We ran RPA@r2SCAN on tetragonal VGe2 (vanadium digermanide) (I4/mmm) and found that its energy relative to the Fddd structure is 16.49 meV/atom.